Calculated properties

α-cristobalite SiO₂(101) surface with 4.9 NH₂/nm², band of the rock of CH3 bonded to Si (the highest in wavenumber of 3 such; 3 modes per cell) at the reacting site after the step N-H* + SiMe3(NMe2) → N-SiMe3* + HNMe2, cell area 1.6 nm²
functional: DFT-PBEsol
remark: not checked against measurements; one of several forms of this termination; the product may have lower forms; rough, from few k-points
sum of the two in-plane components of the infrared intensity per cell: 410 km/mol

Si(111) with 100% of its topmost atoms present as Si–H (one H each), band of the antisymmetric C-H stretch of CH3 bonded to Si (6 modes per cell) at the reacting site after the step Si-H* + SiMe3(NMe2) → Si-SiMe3* + HNMe2, cell area 1.2 nm²
functional: DFT-PBEsol
remark: not checked against measurements; the product may have lower forms
per-cell infrared absorption intensity for light polarized normal to the surface: 9.7 km/mol